Calculated properties

one adsorbed bismuth atom at a step with a triangular microfacet (B type) on the (111) surface of aluminum | r2SCAN+rVV10 | dNN(Al) at the step foot: 2.86 angstrom | absolute value of the Hirshfeld magnetic moment at the step's foot: 0.00 μB
zinc-blende SiGe (F-43m), Ag on Si's site, an ordered alloy, charge -2, spin 1/2, about C1 symmetry, nucleus: Si with 4 Ge at 2.39 to 2.41 Å, 2.39 Å from the atom with the most spin | r2SCAN on HSE06 geometries | ∫(ρ↑ − ρ↓) dV over the atom's Voronoi cell: 0.033 electrons
amorphous InGaZnO_x (In/Ga/Zn molar ratio 1/2/1), In atom (bonded to 5 O; to 6 O without the defect; 2.41 Å from the defect) at an O vacancy (charge +2; the missing O was bonded to 2 In and 1 Ga; nearest metals Ga at 2.4 Å, In at 2.4 Å, In at 2.4 Å, Zn at 3.0 Å and In at 3.6 Å) | LAK on r2SCAN geometries (remark: such values missed their lab check, which had only other elements; a learned potential made the glass) | indium-115 quadrupolar coupling C_Q: 94 MHz
amorphous SiO2 with a surface OH density of 4.1 nm⁻², band of the O-H stretch of hydrogen-bonded OH bonded to Si (the 3rd highest in wavenumber of 3 such; one mode per cell) at the reacting site after the step O-H* + SiMe3(OMe) → O-SiMe2(OMe)* + CH4, 1.5 nm² surface cell | DFT (PBEsol) (remark: not checked against measurements; one small patch, and a learned potential made the glass; the product may have lower forms; rough, from few k-points) | absolute IR intensity A per cell (E ∥ surface, both directions summed): 2700 km/mol
amorphous InGaZnO_x (In/Ga/Zn molar ratio 2/3/1), O atom (bonded to 1 In and 2 Ga; to 2 In and 2 Ga without the defect; 2.19 Å from the defect) at an O vacancy holding two H (charge 0; as two H on metals; the missing O was bonded to 2 In and 2 Ga; nearest metals Ga at 2.2 Å, In at 2.3 Å, In at 2.4 Å, Ga at 2.5 Å and In at 3.4 Å) | HSE06 on r2SCAN geometries (remark: such values missed their lab check; a learned potential made the glass) | ¹⁷O NMR quadrupolar coupling parameter C_Q: 5.98 MHz
wurtzite GaN(0001) capacitor with short-circuited Nb(110) electrodes, 8 cation planes thick, bcc Nb strained to fit the film, single domain, planes counted from the interface that the polarization points away from | r2SCAN+rVV10 (remark: not checked against measurements; an electrode reconstructed; an interface reacted) | plane-resolved DOS at E = EF in cation plane no. 1: 0.084 per eV per cation | plane-resolved DOS at E = EF in cation plane no. 2: 0.0045 per eV per cation | plane-resolved DOS at E = EF in cation plane no. 3: 0.00062 per eV per cation | plane-resolved DOS at E = EF in cation plane no. 4: 0.00018 per eV per cation | plane-resolved DOS at E = EF in cation plane no. 5: 0.00050 per eV per cation | plane-resolved DOS at E = EF in cation plane no. 6: 0.0040 per eV per cation
Ge(100)-(2×1):H with one H per dimer atom, etch step (*Ge)2(*GeH)Ge• + CH3Cl(g) → (*Ge)2(*GeH)GeCl + CH3(g) (the dangling bond taking Cl from CH3Cl), cell area 1.28 nm² | r2SCAN+rVV10 | final-state length of the newly formed Ge–Cl bond: 2.19 angstrom
iridium monosilicide (Pnma), vacancy-mediated Zn diffusion, at a Si lattice site with a paired Si vacancy, cell axes ordered b < a < c | DFT (r2SCAN) (remark: not checked against measurements; activation energies built on it missed their lab check) | energy barrier for migration parallel to [010]: 1.00 eV | upper bound on the 3D migration barrier: 1.76 eV | maximum saddle-point energy of the dopant-moving jumps, with the lowest dopant–vacancy pair as zero: 0.57 eV
carbon (Fd-3m), Al–B complex (Al_C–B_C), charge -1, spin 1/2, about C3v symmetry, nucleus: C with 4 C at 1.52 to 1.54 Å, 3.68 Å from the atom with the most spin, mean of 3 alike | r2SCAN on HSE06 geometries | ∫(ρ↑ − ρ↓) dV over the atom's Voronoi cell: 0.014 electrons
tantalum diboride (P6/mmm), Na_i diffusion | DFT (r2SCAN) | q_Bader(Na) at the transition state: 0.68 e | Na magnetic moment at the saddle point: 0 μB | defect relaxation volume in the saddle-point configuration: 20.6 Å³ | shortest Na-B interatomic distance at the saddle point: 1.94 angstrom | shortest Na-Ta interatomic distance at the saddle point: 2.13 angstrom
initially unpassivated gold (100) surface with hydrogen adsorbed to an areal density of 11.9 atoms/nm², 1.34 nm² supercell | r2SCAN+rVV10 | average Bader charge, before surface modification, on surface Au atoms that receive 2 added H: -0.05 e | ⟨q_Bader⟩ after modification, surface Au coordinated by 2 added H: 0.07 e | initial mean bond distance to back-bonded Au neighbors, intact bonds, for surface Au that takes up 2 added H: 2.891 angstrom | mean Au–Au back-bond length after modification, intact back bonds of surface Au bonded to 2 added H: 2.917 angstrom
zinc-blende GaP (F-43m), vacancy of P next to interstitial H, charge +1, spin 1/2, about Cs symmetry, nucleus: Ga with 1 H at 1.60 Å and 3 P at 2.35 to 2.36 Å, 3.91 Å from the atom with the most spin | hybrid DFT (HSE06) (remark: this charge is never the stable one; the isotropic part lacks core polarization) | ⁶⁹Ga principal hyperfine coupling constant (smallest in magnitude): 404 MHz | middle principal value of A(⁶⁹Ga) by magnitude: 405 MHz | ⁶⁹Ga A-tensor eigenvalue of largest magnitude: 457 MHz